## YNiCu (space group Pmma), neutral Y on the Cu site, 24-atom host supercell, chemical potentials taken from the elemental phases
DFT-PBEsol results
E_form: 1.25 eV

## RaSnF₆ (space group R3̄), neutral He interstitial, 24-atom host supercell, chemical potentials taken from the elemental phases
DFT-r2SCAN results
E_form: 0.84 eV

## BaCaGeS₄ (space group P2₁/m), neutral Ge on the Ca site, 56-atom host supercell, chemical potentials taken from the elemental phases
WC results
remark: doubtful: it includes the strain energy of another functional's geometry
E_form: 4.35 eV

## In₆AlP₆As (space group R3m), neutral Li interstitial, 42-atom host supercell, chemical potentials taken from the elemental phases
SevenNet-l3i5 (machine-learned potential) results
E_form: -0.53 eV